Calculated properties

## Co2NiCu3 (P3m1, no. 156)
DFT (r2SCAN) results
density of states within about 0.4 eV of the Fermi level: 0.691 states/eV per atom
spin polarisation near the Fermi level: -54.92 %
largest spin moment on one atom: 1.971 μB

## NiBiSe (P213, no. 198), (001) surface, 9.2 Å film
DFT (LDA) results
density of states within about 0.2 eV of the Fermi level: 0.541 states/eV per atom

## WSeTe (C2/m, no. 12)
rVV10 results
volume: 24.6 Å³ per atom

## fergusonite LaNbO4 (C2/c), Ir substituting for Nb, 1 in 4
PBEsol+SOC results
remark: doubtful: the moment doesn't fit the electron count, so bands are partly filled on this k-mesh
net spin moment of the cell: 0.942 μB
largest spin moment on one atom: 0.500 μB
largest orbital moment on one atom, in size: 0.133 μB

## Pt2Au (P-3m1, no. 164), (0001) surface, 13.9 Å film
SG4 results
density of states within about 0.2 eV of the Fermi level: 1.131 states/eV per atom

## Ca2MnGe2 (C2/m, no. 12), neutral point defect V_Ca (5-fold site), 30-atom cell
DFT-PBEsol results
mean outward shift of the defect site's first shell of neighbours: 0.027 Å
largest shift of a host atom: 0.210 Å

## Sr2Pd5P2 (P4/mmm), La substituting for Sr (16-fold site), 1 in 8
optPBE-vdW results
remark: doubtful: it includes the strain energy of another functional's geometry
substitution energy: -0.85 eV

## La2NSeF (C2/m, no. 12), (110) surface, 3.8 Å film
PET-MAD-S 1.6 (machine-learned potential) results
remark: doubtful: the cells may differ in a second way, such as a distortion that only some of them made, so their differences needn't come from the stated change
surface energy: 0.94 J/m²

## anti-ThCr2Si2-type La2BiO2, point defect Sr_Bi, 1 in 5
DFT-PBEsol results
density of states within about 0.4 eV of the Fermi level: 0.114 states/eV per atom

## RbMgBi (P4/nmm, no. 129), (100) surface, 4.9 Å film
revTPSS results
electron affinity: 1.87 eV

## Ti3Mo2Pt (Cmmm), (010) surface, 6.6 Å film
DFT (r2SCAN) results
density of states within about 0.2 eV of the Fermi level: 1.083 states/eV per atom

## antifluorite Mg2Ge, (110) surface, 13.5 Å film
DFT-PBEsol results
electron affinity: 3.54 eV

## rock-salt TaC (Fm-3m, no. 225), point defect Fe_Ta, 1 in 16
DFT (r2SCAN) results
spin polarisation near the Fermi level: -1.29 %

## Ga6As5Sb (Pmm2, no. 25), neutral point defect V_As (site 2 of 3), 24-atom cell, from the pure elements
PET-OMat-S (machine-learned potential) results
formation energy: 2.74 eV

## La3TiSb5 (P63/mcm, no. 193)
r2SCAN+rVV10 results
density of states within about 0.4 eV of the Fermi level: 0.312 states/eV per atom

## Lu2Ru2O7 (Fd-3m, no. 227)
PBEsol+DMFT results
largest lasting moment of a d shell in the paramagnet: 1.688 μB
largest instantaneous moment of a d shell: 2.085 μB